DFT results

TiPd2Au4 [C2/m, no. 12], (100) face, d_slab = 9.0 Å by BLYP (remark: doubtful: it includes the strain energy of another functional's geometry) → specific surface energy 0.8 J/m²